Compound & Case & Theory & Remark & Result \\
\hline
H₂SO₄-promoted Si–N hydrolysis of the silicon nitride model cluster SiF₃-NHSiH₃ in water & associative reaction path, 1 M etchant as a preformed complex, 3 added explicit waters & ωB97M-V/SMD//B3LYP-D4 & this method missed its lab check; the change with temperature is unreliable; rough, as its top isn't a saddle; ωB97M-V's Si-N barriers are far below those from measured etch rates & ΔG‡(80 °C, largest rise from reactants or any earlier minimum) 52.7 kJ/mol; log10 of the per-bond transition state theory rate in s⁻¹ at 80 °C with 1 M preformed etchant complex 5.1; ΔG‡(160 °C, largest rise from reactants or any earlier minimum) 67.5 kJ/mol; log10 of the per-bond transition state theory rate in s⁻¹ at 160 °C with 1 M preformed etchant complex 4.8 \\
adsorbate-free W(110) surface & ordered monolayer of the phosphonic acid C11H25O3P (R-PO(OH)2 → RPO3H* + ½ H2, R = undecyl), 4.72 molecules per square nanometre, with 1 in the computational cell & BEEF-vdW on rev-vdW-DF2 geometries & not checked against measurements & reaction energy per molecule relative to the uncoated surface and gas-phase molecules (negative = favorable) -3.00 eV; work function Φ of the uncoated substrate 5.07 eV \\
In-Ga-Zn oxide (amorphous, 1:1:4 metal atomic ratio) & O atom (neighbours Zn at 2.02 Å (which has 5 O), Zn at 2.04 Å (4 O), In at 2.11 Å (4 O), Zn at 2.19 Å (6 O); 2.56 Å from the defect) at interstitial H (charge -1; as H on metal; nearest metals Zn at 1.7 Å, In at 1.8 Å, Zn at 2.6 Å, Ga at 3.2 Å and Zn at 3.2 Å) & LAK on r²SCAN geometries & such values missed their lab check; a learned potential made the glass; usually not the lowest form at this charge & oxygen-17 quadrupolar coupling C_Q 3.29 MHz; EFG tensor asymmetry 0.89 \\
SiO2 on the polar faces of GaN & O atom (bonded to 2 Si at 1.63 Å with an angle of 130°; 5.0 Å from the defect's centre; 4.4 Å into the amorphous SiO2 from the interface at the Ga face (0001) of GaN) at an O vacancy (charge 0; 3.6 Å into the amorphous SiO2 from the interface at the Ga face (0001) of GaN) in a stack & r²SCAN ΔSCF on HSE06 geometries & atoms' shifts narrowly missed their lab check; one small model of the interface & O 1s XPS peak shift toward higher binding energy from the average position inside the amorphous SiO₂ before the defect is introduced -0.22 eV \\